ScBi3Ru2O9 (No. 12), under 20 GPa | r2SCAN | volume per atom 11.8 A^3/atom
Ag3C (P6322) | PET-OMat-S (machine-learned potential) | volume per atom 15.7 A^3/atom
SnAs4Se7 (P-3m1) | SCAN+rVV10 | volume per atom 23.5 A^3/atom
Li9BiSb2 (No. 71), (001) plane strained biaxially by -1.5% | r2SCAN | volume per atom 17.4 A^3/atom
InGa3Al2As2Sb4 (P1), P1 order with 36% unlike pairs | PBEsol | volume per atom 27.6 A^3/atom
Mn3Pt4Ni4 (Immm) | PBEsol (remark: not the ground state) | volume per atom 12.7 A^3/atom
Sr3NbN3 (No. 63) | PBEsol | volume per atom 19.6 A^3/atom
In2GaAlSb4 (No. 38) | LDA | volume per atom 30.7 A^3/atom